DFT results

We ran HSE on O substituting for As at the Au(001)/GaAs(001) interface (1.56×10¹⁴ cm⁻²) (remark: an idealized interface; the same calculation in r2SCAN failed its lab check on Si and Ge) and found that its Schottky barrier height for electrons is 0.56 eV and its p-type SBH is 0.79 eV.
We ran r²SCAN with hybrid band edges on a-Ga0.9Lu0.1O1.5/4H-SiC (remark: a learned potential made the glass; this method failed a lab check: barrier for electrons) and found that its CBO (Ga0.9Lu0.1O1.5 relative to 4H-SiC) is -0.887 eV.
We ran r²SCAN+rVV10 with HSE06 band edges on a Zr5Ge3(10-10) contact on SiGe(110) (remark: this method failed a lab check: a barrier's change between two metals on one substrate) and found that its electron injection barrier is 0.68 eV and its hole injection barrier is 0.33 eV.
When Pt7Cu/Ge(100) is calculated with r²SCAN with HSE06 band edges (remark: this method failed its lab check), the electron injection barrier is 0.80 eV and the hole injection barrier is -0.15 eV.
We ran r²SCAN with HSE06 band edges on Ta on F-terminated diamond(111) (remark: this method failed its lab check) and found that its electron injection barrier is 1.12 eV and its hole injection barrier is 4.17 eV.
We ran r²SCAN with HSE06 band edges on ZrZn2/SiGe(100) (remark: this method failed its lab check) and found that its electron injection barrier is 0.34 eV and its hole injection barrier is 0.69 eV.
We ran r²SCAN with hybrid band edges on amorphous Al2Ti2O7 on monolayer WS2 (remark: a learned potential made the glass; this method failed its lab check) and found that its CBO (Al2Ti2O7 relative to WS2) is 0.71 eV and its VBO (hole barrier) is 2.771 eV.
When a Ti(0001) contact on Cu2O(111) is calculated with r²SCAN+rVV10 with HSE06 band edges (remark: this method failed a lab check: a barrier's change between two metals on one substrate), the electron injection barrier is 0.66 eV and the hole injection barrier is 1.29 eV.
We ran r²SCAN+rVV10 with HSE06 band edges on R-3c Zr3O(10-11) on R-3m RbErS2(10-14) (remark: this method failed a lab check: a barrier's change between two metals on one substrate; 4f levels left out) and found that its electron injection barrier is 0.21 eV and its hole injection barrier is 2.95 eV.
We ran r²SCAN+rVV10 with HSE06 band edges on Pnma HfSi(110) on Ia-3 Gd2O3(110) (remark: this method failed a lab check: a barrier's change between two metals on one substrate; 4f levels left out) and found that its electron injection barrier is 1.06 eV and its hole injection barrier is 4.33 eV.
We ran r²SCAN with HSE06 band edges on PtSi/N-terminated diamond(100) (remark: this method failed its lab check) and found that its electron injection barrier is 3.30 eV and its hole injection barrier is 2.00 eV.
We ran r²SCAN+rVV10 with HSE06 band edges on Ag(111) deposited on rutile-type TiO2(101) and found that its electron injection barrier is 0.43 eV. In experiments on Ag on TiO2, the Schottky barrier for electrons is 0.9 eV (approximate, after annealing in air at 250 C for 1 h, I-V).
We ran r²SCAN with HSE06 band edges on Ni2Si on β-Ga2O3(001) (remark: this method failed its lab check) and found that its electron injection barrier is 0.28 eV and its hole injection barrier is 3.91 eV.
When ScSi(010)/Si(001) interface with In substituted for Si (1.69×10¹⁴ cm⁻²) is calculated with r²SCAN (remark: a nearly equal site gives another shift; the Fermi level reaches a band edge; a lone dopant may differ; an idealized interface; this method failed its lab check), the Schottky barrier height for electrons is 0.01 eV and the p-type SBH is 0.77 eV.
When a Nb2Se3(10-1) contact on Cu3NbSe4(110) is calculated with r²SCAN+rVV10 with HSE06 band edges (remark: this method failed a lab check: a barrier's change between two metals on one substrate), the electron injection barrier is 1.62 eV and the hole injection barrier is 0.53 eV.
When a SmRh(111) contact on GeS(100) is calculated with r²SCAN+rVV10 with HSE06 band edges (remark: this method failed a lab check: a barrier's change between two metals on one substrate; 4f levels left out), the electron injection barrier is 0.45 eV and the hole injection barrier is 1.24 eV.
We ran r²SCAN+rVV10 with HSE06 band edges on Pm-3m RuAl(110) on Fddd Sc2S3(001) (remark: this method failed a lab check: a barrier's change between two metals on one substrate) and found that its electron injection barrier is 0.21 eV and its hole injection barrier is 1.72 eV.
We ran r²SCAN with HSE06 band edges on BeAu on Si(111) (remark: this method failed its lab check) and found that its electron injection barrier is 0.62 eV and its hole injection barrier is 0.50 eV.
When Ag on 4H-SiC(000-1) is calculated with r²SCAN with HSE06 band edges (remark: this method failed its lab check), the electron injection barrier is 1.16 eV and the hole injection barrier is 1.97 eV. Experimentally, Ag on SiC (6H) has a Schottky barrier for electrons of 1.1 eV ((000-1) face, n-type, C-face, as-deposited contact) and a Schottky barrier for holes of 1.15 eV (p-type, photoresponse).
When TiAl(101) on ZnO(10−10) (wurtzite structure) is calculated with r²SCAN+rVV10 with HSE06 band edges, the electron injection barrier is -0.51 eV.
When EuSi2/6H-SiC(000-1) is calculated with r²SCAN with HSE06 band edges (remark: this method failed its lab check), the electron injection barrier is 1.63 eV and the hole injection barrier is 1.28 eV.
We ran r²SCAN with HSE06 band edges on Lu5Si3/Si(100), with Be segregated at the interface (remark: this method failed its lab check) and found that its electron injection barrier is 0.27 eV and its hole injection barrier is 0.85 eV.
When a Mo2N(101) contact on LiNbO2(0001) is calculated with r²SCAN+rVV10 with HSE06 band edges (remark: this method failed a lab check: a barrier's change between two metals on one substrate), the electron injection barrier is 1.38 eV and the hole injection barrier is 0.97 eV.
We ran r²SCAN with hybrid band edges on a-Hf0.7Ta0.3O2.15/Ge (remark: a learned potential made the glass; this method failed its lab check) and found that its CBO (Hf0.7Ta0.3O2.15 relative to Ge) is 2.142 eV and its VBO (hole barrier) is 2.997 eV.
When a-Si0.8Sc0.2O1.9/Si is calculated with r²SCAN with hybrid band edges (remark: a learned potential made the glass; this method failed its lab check), the CBO (Si0.8Sc0.2O1.9 relative to Si) is 2.913 eV and the VBO (hole barrier) is 5.023 eV.
When Sc5Sn3/AlAs(110) is calculated with r²SCAN with HSE06 band edges (remark: this method failed its lab check), the electron injection barrier is 0.31 eV and the hole injection barrier is 1.68 eV.
When a Zr3AlN(010) contact on Nb2O5(001) is calculated with r²SCAN+rVV10 with HSE06 band edges (remark: this method failed a lab check: a barrier's change between two metals on one substrate), the electron injection barrier is 0.53 eV and the hole injection barrier is 3.57 eV.
When W(110) deposited on tetragonal zirconia-type ZrO2(001) is calculated with r²SCAN+rVV10 with HSE06 band edges, the electron injection barrier is 1.59 eV.
We ran r²SCAN with HSE06 band edges on Ni4B3 on AlN(0001) (remark: this method failed its lab check) and found that its electron injection barrier is 3.01 eV and its hole injection barrier is 2.59 eV.
When NbIr on CdZnTe2(001) is calculated with r²SCAN with HSE06 band edges (remark: this method failed its lab check), the electron injection barrier is 0.83 eV and the hole injection barrier is 0.65 eV.
When Cu3Se2 on 3C-SiC(110) is calculated with r²SCAN with HSE06 band edges (remark: this method failed its lab check), the electron injection barrier is -0.14 eV and the hole injection barrier is 2.36 eV.
We ran r²SCAN+rVV10 with HSE06 band edges on P-6m2 TaN(11-20) on Pna21 MgSiN2(010) (remark: this method failed a lab check: a barrier's change between two metals on one substrate) and found that its electron injection barrier is 3.48 eV and its hole injection barrier is 2.11 eV.